Simulation summary

pristine am-HfO2 surface, C atom (in C3H9Si; bonded to 3 H and Si; C-Si 1.90 Å) of reacted SiMe3Cl (split into C3H9Si (on O) and Cl (on Hf)), coverage 0.84 per nm² by r²SCAN+rVV10 (remark: one small patch, and a learned potential made the glass; other products may be lower) -> shortest bond length C-H 1.09 Å, longest bond length C-H 1.10 Å, height above the adsorbate-free surface's top heavy atom 0.7 Å
amorphous In-Zn mixed oxide with a molar In-to-Zn ratio of 1:2, In atom (bonded to 6 O; 2.81 Å from the defect) at interstitial H (charge -1; as H on metal; nearest metals Zn at 1.7 Å, Zn at 2.0 Å, In at 2.0 Å, In at 2.8 Å and Zn at 3.3 Å) by HSE06 on r²SCAN geometries (remark: such values missed their lab check, which had only other elements; a learned potential made the glass; it may ionize in a larger cell; usually not the lowest form at this charge) -> quadrupole coupling C_Q of ¹¹⁵In -103 MHz
the reaction NH2N* → NHN* + H* on Rh(100) by r²SCAN+rVV10//rev-vdW-DF2 (remark: not checked against measurements) -> reaction energy (each species adsorbed separately) -0.75 eV
α-cristobalite SiO2(101) with 4.9 single silanols per nm², band of the symmetric C-H stretch of CH3 bonded to Si (3 modes per cell) at the reacting site before the step O-SiMe3* + [AlMe2(OiPr)]2 → O-Al2Me3(OiPr)2* + SiMe4 (earlier: SiMe3(NMe2) binds at O-H and loses NMe2 as HNMe2), 1.6 nm² cell by r²SCAN+rVV10 (remark: not checked against measurements) -> infrared intensity (per cell, field normal to the surface) 2.2 km/mol
clean (10-10)-oriented GaN surface, Si atom (bonded to N and 3 C) of intact adsorbed SiMe3(NMe2), coverage 1.01 per nm² by PBEsol ΔSCF on r²SCAN+rVV10 geometries (remark: its lab check passed, but had no case like this; at best metastable, as a reacted form is lower) -> core-level Si 2p3/2 binding energy (from the vacuum level of the adsorbate-free surface, calibrated to one measured line) 106.12 eV
W2N (ditungsten nitride) (I4_1/amd), manganese at the tungsten position by RPBE on r²SCAN geometries (remark: not checked against measurements; the host's order may not be its lowest) -> solution energy (against bulk Mn and bulk W) -0.50 eV
MgZnO2 (Pmc2_1), lanthanum at the magnesium position, an ordered alloy by r²SCAN with HSE06 band edges + a hydrogenic model with r²SCAN's band mass (remark: less sure for a partly filled d or f shell; the host's gap may be too narrow; this method missed its lab check) -> transition level above valence band (+1/0) 3.78 eV, transition level below conduction band (+1/0) 0.08 eV
single-layer α-In2Se3-structured GaInS3 with atomic planes S/Ga/S/In/S from the bottom up, relaxed from a polar start, fourfold metal below and sixfold above by r²SCAN+rVV10 (remark: not checked against measurements) -> thickness between its outer atomic planes 6.09 Å, height of the middle anion above the metals' mean 0.262 Å, out-of-plane 2D polarization (positive upward) -15.44 pC/m, electrostatic potential step (vacuum above minus below) -1.744 V
Mo (molybdenum) (Im-3m), substitutional Al-Cl pair (both on Mo sites), 108-site supercell, 3.23 Å apart, on lattice sites 3.15 Å apart, sharing 2 host neighbours by RPBE on rescaled r²SCAN geometries (remark: the same calculation in r2SCAN missed its lab check on indium's pairs in Cu and Ag; may not be converged with the k-mesh) -> binding energy (positive if they attract) -0.089 eV
Ti2N (dititanium nitride) (P4_2/mnm), Re solute, rich limits set by the pure elements or spontaneous vacancies, ignoring other compounds by PBEsol on r²SCAN geometries (remark: the same calculation in r2SCAN missed its lab check) -> equilibrium activation energy of diffusion by Ti vacancies, from its most stable site (Ti-rich) 7.41 eV, equilibrium activation energy of diffusion by Ti vacancies, from its most stable site (N-rich) 5.20 eV
silyl-transfer reaction Sn(CH3)4 + Si2H6 → Sn(SiH3)(CH3)3 + SiH3CH3 in the gas phase by ωB97X-D3(BJ) -> Sn-C distance (reacting bond in the first reactant) 2.14 Å, Sn-C Mayer bond order (reacting bond in the first reactant) 1.02, Hirshfeld charge on the Sn in the first reactant 0.52 e, Si-Si distance (reacting bond in the second reactant) 2.33 Å, Si-Si Mayer bond order (reacting bond in the second reactant) 0.95, Hirshfeld charge on the Si at the reaction site in the second reactant 0.2 e
Ge-O bond-breaking step in the wet etch of GeF3-OSi(OH)3 (cluster model of Ge silicate) by aqueous H2O2 (O-O bond retained), 3 further explicit waters, etchant at 1 mol/L, associative path by LC-ωPBE-D3(BJ)/SMD//B3LYP-D4 (remark: this method missed its lab check; counts from a minimum that may not be reached) -> Gibbs energy barrier at 25 °C (largest rise from the reactants or any minimum reached first, even off the path) 47.6 kJ/mol, log10 of the Eyring rate per bond in s⁻¹ (25 °C, 1 mol/L of etchant) 4.5
bare Ir(111), ordered monolayer of C6H6O (R-OH → RO* + ½ H2, R = phenyl), 5.24 molecules per nm², 2 per cell by BEEF-vdW on rev-vdW-DF2 geometries (remark: not checked against measurements; a thicker slab probably binds a little more strongly) -> reaction energy per molecule (from the uncoated surface and the gas, negative if favourable) 0.37 eV
fully Cl-covered Si(111) (one terminal Cl per top Si), Xe atom (no bond to the surface) of reacted XeF2 (split into Xe (with no bond to the surface) and 2 × F (on Si)), coverage 0.87 per nm² by PBEsol ΔSCF on r²SCAN+rVV10 geometries (remark: not checked against measurements; other products may be lower) -> core-level Xe 3d5/2 binding-energy shift (relative to Xe bonded to 2 F in gaseous XeF2) -4.38 eV
bare germanium (001) wafer surface, 2×1 reconstructed, reaction Bi (second layer) + Ge (top layer) → Bi (top layer) + Ge (second layer) (direct exchange between the top two layers; the two bonded atoms swap places directly, with no adatom or vacancy to help), 2.56 nm² cell by r²SCAN+rVV10 (remark: its electronic state is in doubt) -> zero-point correction to the activation barrier -0.02 eV
reaction Ni(CH3NC(CH3)NCH2)(Me-amd)* → Ni(Me-amd)* + CH3NC(CH3)NCH2* on Al-terminated NiAl(100), Me-amd: N,N'-dimethylacetamidinate by harmonic transition-state theory on RPBE//rev-vdW-DF2 (remark: an earlier saddle may be higher) -> log10 of the forward rate constant in s⁻¹ (200 °C) -0.2, log10 of the forward rate constant in s⁻¹ (300 °C) 1.9, log10 of the forward rate constant in s⁻¹ (400 °C) 3.5, log10 of the backward rate constant in s⁻¹ (300 °C, per site at unit coverages) -3.4
amorphous InGaZnO4 (cooled at 3 K/ps), O atom (neighbours Ga at 1.87 Å (which has 3 O), Ga at 1.94 Å (3 O), Zn at 2.21 Å (4 O), In at 2.34 Å (5 O); 2.79 Å from the defect) at an O vacancy holding one H (charge 0; as H on metal; the missing O was bonded to 1 In and 2 Ga; nearest metals Ga at 1.8 Å, Ga at 2.2 Å, In at 2.4 Å, In at 3.2 Å and In at 3.7 Å) by r2SCAN meta-GGA (remark: not checked against measurements; a learned potential made the glass; it may ionize in a larger cell; this form is never the stable one in HSE06) -> isotropic ¹⁷O hyperfine coupling -68.2 MHz, principal ¹⁷O hyperfine value (smallest in size) -59.7 MHz, principal ¹⁷O hyperfine value (middle in size) -60.2 MHz, principal ¹⁷O hyperfine value (largest in size) -84.6 MHz
amorphous Ga-Zn oxide (Ga:Zn = 5:1), O atom (bonded to 3 Ga; 3.03 Å from the defect) at an O vacancy (charge 0; the missing O was bonded to 3 Ga; nearest metals Ga at 1.5 Å, Ga at 1.6 Å, Ga at 2.2 Å, Ga at 3.1 Å and Zn at 3.5 Å) by r2SCAN meta-GGA (remark: such values missed their lab check; a learned potential made the glass) -> quadrupole coupling C_Q of ¹⁷O 4.98 MHz, field-gradient asymmetry η 0.14
rutile TiO2 with 1 Ti replaced by Ga and 1 by V in a supercell of 16 formula units, lowest arrangement found, stress-free, space group Cm, the ideal rutile cell's axes a ≤ b by DFT (PBEsol) (remark: the same calculation in r2SCAN+rVV10 missed its lab check; the cell is polar, so this may be a frozen ferroelectric's response; undoped rutile TiO2 comes out much too soft) -> soft-mode frequency along a 63 cm-1, soft-mode frequency along b 63 cm-1, soft-mode frequency along c 64 cm-1, soft-mode share of the ionic permittivity along a 0.48, soft-mode share of the ionic permittivity along b 0.48, soft-mode share of the ionic permittivity along c 0.49
hydroxyl-covered monoclinic ZrO2(-111) with a bridging OH density of 4.5 × 10¹⁴ cm⁻², C atom (bonded to 2 H, O and C) of intact adsorbed BuOH, coverage 0.75 per nm² by r²SCAN ΔSCF on r²SCAN+rVV10 geometries (remark: not checked against measurements; a bond of the surface opens) -> core-level C 1s binding-energy shift (relative to C bonded to 2 H, O and C in gaseous BuOH) -0.98 eV, initial-state part of the C 1s shift (relative to C bonded to 2 H, O and C in gaseous BuOH) 0.50 eV, final-state (screening) part of the C 1s shift (relative to C bonded to 2 H, O and C in gaseous BuOH) -1.48 eV
the reaction Al(CH3)3* → Al(CH3)2* + CH3* on Al-terminated RuAl(100) precovered with 1.9 dmbd per nm², 1.61 nm² cell, dmbd: 2,3-dimethylbutadiene by harmonic transition-state theory on RPBE//rev-vdW-DF2 (remark: the program warned about an electronic state) -> log10 of the backward rate constant in s⁻¹ (300 °C, per site at unit coverages) 3.4
vapor-phase conversion of CuI and N2O to CuOI and N2 via oxygen transfer by PBE0-D3(BJ)//ωB97X-D3(BJ) (remark: the same calculation in ωB97M-V missed its lab check on activation energies; a far lower saddle may exist) -> transition-state enthalpy at 298 K (relative to the separated reactants, triplet path, step 1 of 2) 166.9 kJ/mol
first intermediate in the aqueous oxidation of the Ge-Si bond of Ge(SiH3)2(OH)-SiH3 (a cluster model of SiGe) by H2O2 with HCl, 3 further explicit waters, etchant at 1 mol/L, its parts already together, multistep oxidation; at this point: with the bond whole by ωB97M-V/SMD//B3LYP-D4 -> Ge-Si Wiberg bond order (bond to the leaving group) 0.92, intrinsic atomic orbital charge on the central Ge 0.21 e, intrinsic atomic orbital charge on the leaving Si 0.59 e
TS of the ligand exchange MoOF4(g) + BCl3(g) → MoOClF3(g) + BCl2F(g), singlet path, step 2 of 2 by ωB97X-D3(BJ) -> magnitude of the imaginary frequency 153 cm-1, total Hirshfeld charge on the first reactant's atoms 0.12 e